DFT results

| Compound | System | Method | Remark | Mean bond length ⟨r⟩ of the stretching bonds [angstrom] | Cartesian IFC between the bonded atoms in the bond direction [eV/Å²] |
|---|---|---|---|---|---|
| α-cristobalite SiO2(101) surface with 4.9 single silanol groups per nm² | band of the Si-O stretch of OH bonded to Si (3 modes per cell) at the reacting site after the step O-HfCl3* + N2H4 → O-HfCl2(NHNH2)* + HCl (earlier: HfCl4 binds at O-H and loses Cl as HCl), 1.6 nm² supercell | r2SCAN+rVV10 | the product may have lower forms | 1.618 | 28.0 |